{"formula": "Al2 As1 Ga3 P4", "sg": "Imm2", "case": "(100) face, thickness t = 7.9 Å", "xc": "PBE", "calculated E_g^dir [eV]": 1.340}